With hybrid DFT (HSE06), we obtain for near-interface trivalent germanium (two Ge back bonds, one O back bond), SiO2 on Ge(001) (d_int = 0.6 Å (in Ge, from interface #1)) (remark: one site in one model; a metastable level; this method failed its lab check on Si and SiC) an EC − Et (+1/0, Ge) of 0.53 eV, a Fermi level above the amorphous SiO2 VBM at which charge states +1 and 0 have equal formation energy of 3.52 eV, a separation between the amorphous SiO2 conduction-band edge and the +1/0 trap level, EC − Et of 3.95 eV and an EC − Et (0/-1, Ge) of 0.63 eV.